Simulation summary

- Y$_{2}$AlInO$_{6}$ [Cm, #8]: vdW-DF2 heat of formation -3.30 eV per atom
- Na$_{2}$YScSeS$_{3}$ [Pm, #6]: r²SCAN+SOC heat of formation -2.05 eV per atom
- In3Al3Sb2As4 [P3m1]: rMS-RPBEl heat of formation -0.26 eV per atom
- Sn4S5Te3 [P3m1]: HSE06+D3(BJ) (remark: doubtful: it includes the strain energy of another functional's geometry) heat of formation -0.29 eV per atom